DFT results

tetragonal MoWO6 [P4mm], (001)-plane biaxial strain: -0.8% by SevenNet-0 (machine-learned potential) (remark: without LO-TO splitting) => highest phonon wavenumber at q = 0 (without LO–TO splitting) 964 cm-1
KLiNb2Se4 [P-3m1], +1% uniaxial strain along [11-20] by DFT (LDA) => computed band gap Eg 0.58 eV
trigonal AuAg3In4 [P3m1], +2.4% [0001] uniaxial strain, lateral dimensions fixed by CHGNet 0.3.0 (machine-learned potential) => energy relative to the unstrained structure 2.032 meV/atom, longitudinal stress in uniaxial tension (+) or compression (−) 1.104 GPa
orthorhombic perovskite potassium niobate, +2% [100] uniaxial strain by DFT-PBE => computed minimum direct band gap 2.824 eV
cubic Be4TeO7 [F-43m], under an applied pressure of 12 GPa by GW (G0W0 from PBEsol) => computed band gap Eg 4.68 eV
trigonal Sb4NI [P3m1] by rev-vdW-DF2 => cell volume per atom 26.2 Å^3/atom
monoclinic ScAlN2 [C2/m] by r²SCAN+D3(BJ) => ΔE vs. Cm order -17.38 meV/atom
hexagonal IrRhCu6 [P-6m2], under an applied pressure of 4 GPa by DFT (LDA) => cell volume per atom 11.5 Å^3/atom
tetragonal Ga4AlN5 [I-4m2], (100)-plane biaxial strain: +1.5% by MS2 => computed minimum direct band gap 1.739 eV [experimental value: Al0.2Ga0.8N (alloy, P63mc): optical gap = 3.88 eV (film, n-type, on sapphire, from transmission cut-off near 320 nm, nominal composition, optical transmission)]
tetragonal CaZnO2 [P-4m2], under biaxial strain of +1.5% in the (001) plane, other dimensions fixed by DFT-PBEsol (remark: without LO-TO splitting) => highest phonon wavenumber at q = 0 (without LO–TO splitting) 443 cm-1
monoclinic Zr3TiSi4 [Pm] by TPSS => D(E) averaged from about 0.2 eV below to about 0.2 eV above EF 0.285 states/eV per atom
GeYSbS4 [I-4m2] by PET-OMAD-S (machine-learned potential) (remark: without LO-TO splitting) => highest phonon wavenumber at q = 0 (without LO–TO splitting) 267 cm-1